Calculated properties

r²SCAN gives Al3Sc [Pm-3m] (L12 structure, in biaxial tension in (100), equal strains in the plane, free along its normal) (remark: past the first instability in r2SCAN) a ΔV/V0 at 10% biaxial strain of 14.1 %, a ΔV/V0 at 10.5% biaxial strain of 14.4 %, a ΔV/V0 at 11% biaxial strain of 11.8 % and a ΔV/V0 at 12% biaxial strain of 10.4 %. optB86b-vdW on r2SCAN geometries predicts that the point defect Zn_C in cubic ZrC [Fm3̄m] (remark: not checked against measurements) has a solution energy of Zn relative to bulk Zn and diamond of 3.08 eV. HSE06 gives a C_Si-C_Si pair in β-Si₃N₄ (global-minimum configuration found for each charge state) (remark: not checked against measurements) a relaxation volume in charge state +1 with the Fermi level at the valence band maximum of -15.4 Å^3 and a defect relaxation volume in charge state +1 at EF = E_CBM of -13.2 Å^3. r²SCAN predicts that B on Si's site with added H near the interface of pseudomorphic Si0.75Ge0.25 on Si(001) (at a depth of 3.4 Å in the Si from interface 1) (remark: one site in one model; not checked against measurements) has an energy change upon passivation, with atoms supplied by or released as H₂ molecules and the Fermi energy at the center of the Si₀.₇₅Ge₀.₂₅ bandgap (negative when exothermic) of 0.74 eV. PBEsol on HSE06 geometries predicts that a Si dangling bond (backed by two Si and one Ge) (charge -1; 0.2 Å into the Si0.5Ge0.5 from the Si0.5Ge0.5/SiO2 interface at the channel's upper face; nearest its centre are Si at 0.0 Å, Si at 2.4 Å and Si at 2.4 Å) in a stack of HfO₂/SiO₂ on strained Si₀.₅Ge₀.₅(001) lattice-matched in plane to Si (remark: atoms' shifts narrowly missed their lab check; one small model of the interface; the alloy is an ordered stand-in) has a defect-induced Ge 2p core-level binding-energy shift without final-state effects, for an individual atom 3.8 Å from the defect centre of -0.33 eV, a defect-induced Si 2p core-level binding-energy shift without final-state effects, for an individual atom 3.9 Å from the defect centre of -0.33 eV, a defect-induced O 1s core-level binding-energy shift without final-state effects, for an individual atom 4.0 Å from the defect centre of -0.28 eV, a defect-induced initial-state Ge 2p binding-energy shift averaged over 2 atoms 4.0 Å from the defect center of -0.33 eV, a defect-induced O 1s core-level binding-energy shift without final-state effects, for an individual atom 4.1 Å from the defect centre of -0.15 eV and a defect-induced Si 2p core-level binding-energy shift without final-state effects, for an individual atom 4.1 Å from the defect centre of -0.30 eV. HSE06 on r2SCAN geometries gives an O atom (bonded to 2 Ga; 2.91 Å from the defect) at an O vacancy holding one H (charge -1; as H on metal; the missing O was bonded to 1 In and 2 Ga; nearest metals Ga at 1.4 Å, Ga at 1.6 Å, In at 2.4 Å, Ga at 2.8 Å and Ga at 3.4 Å) in amorphous oxide of In and Ga in the atomic ratio 1:5 (remark: such values missed their lab check; a learned potential made the glass; metals trap two of the electrons, and in HSE06 such forms are almost never as stable as charge +1) a ¹⁷O quadrupole coupling constant (C_Q) of 4.23 MHz. r2SCAN+rVV10 gives polar o-Hf₀.₅Zr₀.₅O₂ with 6.25% of the cations replaced by Ba and 3.12% of the O sites left vacant as compensation ((001) epitaxial film, 0% biaxial strain, alloy modeled by one Hf₁₅Zr₁₅Ba₂O₆₂ SQS) (remark: not checked against measurements) a mean static dielectric constant at fixed strain of 23.5, a through-thickness static dielectric constant at fixed strain of 25.9, an ε∞ (mean) of 4.84, a clamped static relative permittivity along a (long axis) of 21.1, an εb at fixed strain (static) of 23.4 and an εc at fixed strain (static, polar axis) of 25.9. r2SCAN on r2SCAN+rVV10 geometries predicts that the reaction Zr-O + HBr → Zr-Br + H-O of one molecule with one Zr-O bond in a-ZrO₂ (lowest-lying among such bonds considered) (remark: the same calculation in r2SCAN+rVV10 missed its lab check on reaction energies; a learned potential made the glass; the search is unsure in glasses with a metal; the attacked bond doesn't fully break) has an energy of reaction from the separated gas molecule and glass, negative when energetically favored of -0.02 eV. HSE06 predicts that an O vacancy with 2 Al in place of 2 Hf beside it near the interface of amorphous HfO2 on amorphous SiO2 (1.2 Å into the amorphous HfO2 from interface 1) (remark: one site in one model; this method missed its lab check) has an isotropic 17O hyperfine splitting constant of the atom bearing the most spin density, in the +1 charge state of -57.4 MHz. r2SCAN on HSE06 geometries gives a C_N-P_Si pair in sinoite (Si₂N₂O) (charge +1, spin 1/2, about C1 symmetry, nucleus: O with 1 P at 1.56 Å and 1 Si at 1.69 Å, 2.63 Å from the atom with the most spin) an oxygen-17 quadrupole coupling constant (QCC) of -7.14 MHz and a spin density integrated over the atom's Voronoi cell of 0.034 electrons. r2SCAN+rVV10 predicts that one Kr atom in a-Al₂SiO₅ (at one cell's bottleneck, in a ring of 5 Al, 1 Si and 6 O atoms, centred 1.09 Å from the nearest atom of the undisturbed glass, closest contact Kr to Al 2.42 Å) (remark: not checked against measurements; a learned potential made the glass; bonds of the glass change; counted from a lower form of the glass) has a percolation barrier for diffusion through the glass, measured from the deepest site of 4.12 eV. r2SCAN + T-matrix and Boltzmann transport gives the point defect Crᵢ in cubic BN [F4̄3m] (neutral charge state, defect density 1×10²⁰ cm⁻³) (remark: this method missed its lab check; rough, as an atom is too loosely held to be harmonic) an average inverse relaxation time for phonon-defect scattering at 3 THz (force-constant change ΔK only) of 150 ns⁻¹, an average inverse relaxation time for phonon-defect scattering at 4 THz (force-constant change ΔK only) of 62 ns⁻¹, an average inverse relaxation time for phonon-defect scattering at 6 THz (force-constant change ΔK only) of 72 ns⁻¹, an average inverse relaxation time for phonon-defect scattering at 8 THz (force-constant change ΔK only) of 250 ns⁻¹, an average inverse relaxation time for phonon-defect scattering at 12 THz (force-constant change ΔK only) of 230 ns⁻¹ and an average inverse relaxation time for phonon-defect scattering at 16 THz (force-constant change ΔK only) of 230 ns⁻¹. r2SCAN+rVV10 gives the band of the antisymmetric Si-C stretch of CH3 bonded to Si (mixed with the rock of CH3 bonded to Si; 2 modes per cell) at the reacting site after the step O-H* + SiMe3(NMe2) → O-SiMe3* + HNMe2 on dried amorphous SiO₂ with strained, exposed Si sites and 1.4 free OH/nm² (A_cell = 1.5 nm²) (remark: not checked against measurements; one small patch, and a learned potential made the glass; the product may have lower forms) an IIR per cell (E ⊥ surface) of 1.3 km/mol. r²SCAN predicts that orthorhombic Ni₂Si [Pnma] (Co₂Si-type, b < a < c, uniaxial tension along [100], all other stress components relaxed) has a strain energy at 6.6% tensile strain of 13.7 meV per atom, a strain energy at 6.9% tensile strain of 14.6 meV per atom, a strain energy at 7.2% tensile strain of 15.5 meV per atom, a strain energy at 7.5% tensile strain of 16.5 meV per atom and a strain energy at 10% tensile strain of 23.1 meV per atom. ωB97M-V/SMD//B3LYP-D4 predicts that HF attack on a GeH₂(SiH₃)-SiH₃ cluster representing SiGe with Ge–Si bond rupture in aqueous medium (1 M etchant, +2 explicit H2O, direct reaction, no adduct formed) (remark: this method missed its lab check) has a ΔG of the reactant complex vs. separated reactants (25 °C) of 31.2 kJ mol⁻¹, a G_rel of the TS (Ge–F formation + Ge–Si scission + 3 H transfers, 25 °C, zero at isolated reactants) of 190.6 kJ mol⁻¹ and a free energy of the product complex with respect to the isolated reactants at 25 °C of 14.8 kJ mol⁻¹. r2SCAN ΔSCF on r2SCAN+rVV10 geometries gives an F atom (in ClF2; bonded to Cl) of reacted ClF3 (split into ClF2 (on Hf and O) and F (on Hf)) on hydroxylated monoclinic HfO₂(001) surface (7.6 bridging OH/nm²) (adsorbate coverage of 0.95 per nm²) (remark: not checked against measurements; other products may be lower) an initial-state effect on the fluorine 1s binding-energy shift with respect to F bound to Cl in gas-phase ClF₃, an average over 3 such atoms of 0.18 eV. binary-encounter-Bethe (BEB) theory on G0W0 levels//ωB97X-D3(BJ) predicts that gaseous RuCpCl(CO)2 (name: dicarbonylchloro(cyclopentadienyl)ruthenium) (remark: not checked against measurements) has a Maxwellian electron-impact ionization rate coefficient at Te = 2 eV of 1e-15 m³/s, a Maxwellian electron-impact ionization rate coefficient at Te = 3 eV of 6.9e-15 m³/s, a Maxwellian electron-impact ionization rate coefficient at Te = 5 eV of 4e-14 m³/s and a Maxwellian electron-impact ionization rate coefficient at Te = 10 eV of 1.9e-13 m³/s. ωB97M-V//ωB97X-D3(BJ) predicts that the gas-phase protolysis Ti(CH3)2Cp2 + HCOOH → Ti(HCOO)(CH3)Cp2 + CH4 (remark: this method missed its lab check on activation energies) has a ΔH‡ (298 K, singlet path, vs. separated reactants) of 37.2 kJ mol⁻¹. DD-PBE0 on HSE06 geometries gives Mn on Ga's site next to a vacancy of Ga in wurtzite GaN [P63mc] (charge 0, spin 5/2, about Cs symmetry, nucleus: Ga with 4 N at 1.92 to 1.95 Å, 5.54 Å from the atom with the most spin, mean of 2 alike) (remark: may be spin-contaminated) a ⁶⁹Ga quadrupolar coupling constant CQ of 11.2 MHz and a spin density integrated over the atom's Voronoi cell of -0.005 electrons. harmonic transition-state theory on r2SCAN+rVV10//rev-vdW-DF2 gives H transfer to the surface (SiHCl₃* → SiCl₃* + H*) on the Si-terminated Mo₃Si(110) slab with a preadsorbed O layer of 16.3 atoms nm⁻² (lateral cell area: 1.35 nm²) (remark: the same calculation in rev-vdW-DF2 missed its lab check on clean surfaces' barriers; the surface itself rearranges; counts from the reactant's rearranged layer; the top may be too high, as its layer is in a higher form than the reactant's; the search may have missed a lower arrangement of the layer; may include a further rebuilding of the surface; only an estimate, as no saddle converged; may be too fast, as any rise to the separated fragments isn't counted) a log10 of the unblocked reaction probability per gas-surface encounter at 300 °C (no blocking by the layer) of -10.0. HSE06 on r2SCAN+rVV10 geometries predicts that calcium- and hafnium-codoped wurtzite AlN, with 16.7% and 16.7% of cation sites occupied, respectively ((0001) film, -3% biaxial strain, Al₃₂Ca₈Hf₈N₄₈ SQS cell, homogeneous polarization switching via the h-BN-like structure) (remark: not checked against measurements; the saddle didn't fully converge) has a polarization switching barrier of 461.7 meV per formula unit. r2SCAN-D4//ωB97X-D3(BJ) predicts that gaseous MnEt(CO)4 (name: tetracarbonyl(ethyl)manganese) (remark: not checked against measurements) has an adiabatic electron affinity (rearranged anion) of 1.73 eV and a vertical electron detachment energy of the rearranged anion of 2.62 eV. r²SCAN predicts that an O atom (bonded to 2 In and 2 Zn; 3.86 Å from the defect) at interstitial H (charge +1; as a hydroxyl; nearest metals Zn at 2.5 Å, In at 2.6 Å, Zn at 2.7 Å, Ga at 2.9 Å and Zn at 2.9 Å) in a-InGaZnO (In:Ga:Zn = 2:1:1) (remark: such values missed their lab check; a learned potential made the glass; includes a lasting rearrangement of the glass) has a ¹⁷O quadrupole coupling constant (C_Q) of 3.19 MHz and a quadrupolar asymmetry of 0.77. rev-vdW-DF2 predicts that the reaction Cu(hfac)2(g) + 16 O3(g) + 5 H2(g) → Cu(s) + 10 CO2(g) + 16 O2(g) + 12 HF(g) (hfac: hexafluoroacetylacetonate) (remark: this method missed its lab check, putting depositions too far uphill) has an electronic energy of reaction of -60.52 eV, a Gibbs free energy of reaction at 200 °C and 1 bar partial pressure of each gas of -71.47 eV, a Gibbs free energy of reaction at 300 °C and 1 bar partial pressure of each gas of -73.88 eV and a Gibbs free energy of reaction at 400 °C and 1 bar partial pressure of each gas of -76.26 eV. r2SCAN+rVV10 gives the reaction Ti-O + HCl → Ti-Cl + H-O of one molecule with one Ti-O bond in a-SrTiO₃ (for cleavage of one typical 1.83 Å bond between the Ti under attack (bound to 5 O) and the departing O (bound to 2 Ti and 2 Sr, at 90°, 94° and 129° to that bond)) (remark: a learned potential made the glass; other bonds change too; the molecule falls apart with no barrier; the attacked bond doesn't fully break) a zero-point energy correction to the reaction energy (relative to the free gas and the empty glass) of 0.13 eV. r²SCAN gives cubic SrTiO₃ (Pm-3m) containing 1.0×10²¹ cm⁻³ substitutional F on O sites (2.08% site fraction) (neutral dopants on a regular lattice, r2SCAN cell of the dopant-free crystal) (remark: not checked against measurements; forms that distort the whole host were lower) a spin–orbit coupling (SOC) contribution to the Fermi level position above the conduction band bottom for rigid-band filling of the pure host to the same electron density of 0.010 eV. ωB97M-V//ωB97X-D3(BJ) gives the gas-phase abstraction AlF3 + GeH3 → AlF2 + GeH3F an enthalpy change from reactants to products at 298 K of 119.4 kJ mol⁻¹, a reaction free energy ΔG at 100 °C and 1 bar of 115.7 kJ mol⁻¹, a reaction free energy ΔG at 200 °C and 1 bar of 114.8 kJ mol⁻¹, a reaction free energy ΔG at 300 °C and 1 bar of 114.0 kJ mol⁻¹ and a reaction free energy ΔG at 400 °C and 1 bar of 113.3 kJ mol⁻¹. PBEsol predicts that the band of the wag of PH2 bonded to Si (one mode per cell) at the reacting site after the step PH3(g) → PH2* + H* (at the two atoms of one dimer (bare Si and bare Ge)) on Si(001)-2×1 surface without adsorbates (A_cell = 2.4 nm²) (remark: not checked against measurements; the product may have lower forms) has an IIR per cell (E ⊥ surface) of 1.3 km/mol. r²SCAN gives InSb (F-43m) at a substitutional Bi doping level of 4.5×10²⁰ cm⁻³ (Sb-site dopant fraction x = 3.12%) (periodically arranged neutral impurities, cell dimensions from r2SCAN+rVV10 for the undoped crystal, no spin-orbit interaction) (remark: the same calculation in HSE06 missed its lab check) a calculated change in Eg with doping (host-like valence edge to host-like conduction edge) of -0.040 eV. r2SCAN+rVV10 predicts that Mg/W co-doped rocksalt GaN with 6.25% Mg and 2.08% W on the cation sites (cell and ions relaxed to zero stress, single Ga₄₄Mg₃WN₄₈ SQS cell) (remark: this method missed its lab check) has an energy relative to the wurtzite-type (B4) structure of 758.5 meV per formula unit. RPBE//r2SCAN+rVV10 gives the etch step *RuF4 + *F → RuF5(g) (the Ru is an adatom, and takes F from the terrace) on (110) RuAl with 9.0 F nm⁻² on its terrace (A = 1.00 nm² per surface cell) (remark: not checked against measurements; its electronic state is in doubt; r2SCAN+rVV10's magnetism here may be an artefact; the initial surface has a lower form) an E_rxn to the adsorbed product (lowest-energy configuration found) of 0.01 eV. optB86b-vdW on r2SCAN geometries predicts that the point defect Ag_Zr in hexagonal ZrB₂ [P6/mmm] (rich limits from the elemental reference phases or the onset of spontaneous vacancy formation, neglecting secondary compound phases) (remark: not checked against measurements; may not be converged with the cell's size) has a heat of solution of bulk silver at the Zr-rich limit of 5.83 eV and a heat of solution of bulk silver at the B-rich limit of 2.68 eV.